First-principles data

r2SCAN run on VW4Si10 (I4/mmm) finished: average Bader charge of V = 0.88 e, average Bader charge of W = 0.11 e, average Bader charge of Si = -0.13 e
r2SCAN run on AgCoSe2 (P21/m) finished: average Bader charge of Ag = 0.23 e, average Bader charge of Co = 0.62 e, average Bader charge of Se = -0.42 e
r2SCAN run on Sc3ZnO (No. 12) finished: average Bader charge of Sc = 1.16 e, average Bader charge of Zn = -1.98 e, average Bader charge of O = -1.51 e
r2SCAN run on TiWRh6 (P-6m2) finished: average Bader charge of Ti = 1.55 e, average Bader charge of W = 1.08 e, average Bader charge of Rh = -0.44 e
r2SCAN run on Pd7AuAs2 (No. 139) finished: average Bader charge of Pd = -0.03 e, average Bader charge of Au = -0.19 e, average Bader charge of As = 0.20 e
r2SCAN run on AuSi (No. 12) finished: average Bader charge of Au = -0.61 e, average Bader charge of Si = 0.61 e
r2SCAN run on Cs4BaF6 (No. 167) finished: average Bader charge of Cs = 0.90 e, average Bader charge of Ba = 1.65 e, average Bader charge of F = -0.88 e
r2SCAN+rVV10 run on Ca2SbF (Cmce) finished: average Bader charge of Ca = 1.46 e, average Bader charge of Sb = -2.03 e, average Bader charge of F = -0.89 e
r2SCAN run on ZrTi5Ru4 (P4/mmm) finished: average Bader charge of Zr = -0.02 e, average Bader charge of Ti = 1.23 e, average Bader charge of Ru = -1.54 e
r2SCAN run on La4RhSi (C2/c) finished: average Bader charge of La = 0.86 e, average Bader charge of Rh = -1.55 e, average Bader charge of Si = -1.89 e
r2SCAN+rVV10 run on C6H6IKO4S (P21/c) finished: average Bader charge of K = 0.89 e, average Bader charge of H = 0.26 e, average Bader charge of C = -0.09 e, average Bader charge of O = -1.37 e, average Bader charge of S = 3.44 e, average Bader charge of I = 0.13 e
r2SCAN run on ScAg3Zn4 (P4/mmm) finished: average Bader charge of Sc = 1.47 e, average Bader charge of Ag = -0.43 e, average Bader charge of Zn = -0.04 e
r2SCAN run on Mg13Rh (No. 12) finished: average Bader charge of Mg = 0.65 e, average Bader charge of Rh = -7.71 e
r2SCAN run on Nb3V5 (Cmmm) finished: average Bader charge of Nb = -0.06 e, average Bader charge of V = 0.04 e
r2SCAN+rVV10 run on CsRb3Ag2Bi2 (Pm) finished: average Bader charge of Cs = 0.67 e, average Bader charge of Rb = 0.72 e, average Bader charge of Ag = -0.35 e, average Bader charge of Bi = -1.06 e
r2SCAN run on MoFeIr2 (No. 139) finished: average Bader charge of Mo = 1.02 e, average Bader charge of Fe = 0.57 e, average Bader charge of Ir = -0.80 e
r2SCAN run on La5YS6 (No. 12) finished: average Bader charge of La = 1.56 e, average Bader charge of Y = 1.82 e, average Bader charge of S = -1.60 e
r2SCAN+rVV10 run on Cs3Na2SnP3 (No. 64) finished: average Bader charge of Cs = 0.70 e, average Bader charge of Na = 0.80 e, average Bader charge of Sn = 0.83 e, average Bader charge of P = -1.50 e
r2SCAN run on Hf5MnSb2 (I4/mcm) finished: average Bader charge of Hf = 1.00 e, average Bader charge of Mn = -1.58 e, average Bader charge of Sb = -1.70 e
r2SCAN run on Y3Ag2Ga (P4/mmm) finished: average Bader charge of Y = 1.55 e, average Bader charge of Ag = -1.54 e, average Bader charge of Ga = -1.58 e
r2SCAN+rVV10 run on beta-SnS (No. 63) finished: average Bader charge of Sn = 1.04 e, average Bader charge of S = -1.04 e
r2SCAN run on Sc3PdSi3 (No. 12) finished: average Bader charge of Sc = 1.52 e, average Bader charge of Pd = -1.20 e, average Bader charge of Si = -1.12 e
r2SCAN+rVV10 run on BiSbSeBr (No. 166) finished: average Bader charge of Bi = 1.21 e, average Bader charge of Sb = 0.04 e, average Bader charge of Se = -0.68 e, average Bader charge of Br = -0.57 e
r2SCAN+rVV10 run on Co2TeSe3 (No. 12) finished: average Bader charge of Co = 0.42 e, average Bader charge of Te = 0.13 e, average Bader charge of Se = -0.32 e
r2SCAN run on V5W6Mo (Immm) finished: average Bader charge of V = 0.76 e, average Bader charge of W = -0.61 e, average Bader charge of Mo = -0.09 e
r2SCAN run on Mn2Co4Zn3 (P-3m1) finished: average Bader charge of Mn = 0.46 e, average Bader charge of Co = -0.26 e, average Bader charge of Zn = 0.04 e
r2SCAN run on Ir2In9 (No. 14) finished: average Bader charge of Ir = -1.30 e, average Bader charge of In = 0.29 e
r2SCAN+rVV10 run on In(IO3)2(OH)·H2O (No. 2) finished: average Bader charge of In = 2.08 e, average Bader charge of H = 0.62 e, average Bader charge of I = 2.73 e, average Bader charge of O = -1.18 e
r2SCAN run on La3MgAg4 (No. 123) finished: average Bader charge of La = 1.30 e, average Bader charge of Mg = 1.35 e, average Bader charge of Ag = -1.31 e
r2SCAN run on Ba2Pd6BP (No. 166) finished: average Bader charge of Ba = 1.29 e, average Bader charge of Pd = -0.34 e, average Bader charge of B = 0.04 e, average Bader charge of P = -0.59 e
r2SCAN+U run on SrVO3 (No. 140) finished: average Bader charge of Sr = 1.63 e, average Bader charge of V = 2.21 e, average Bader charge of O = -1.28 e
r2SCAN run on CeAcVN4 (No. 63) finished: average Bader charge of Ce = 2.02 e, average Bader charge of Ac = 2.07 e, average Bader charge of V = 1.97 e, average Bader charge of N = -1.52 e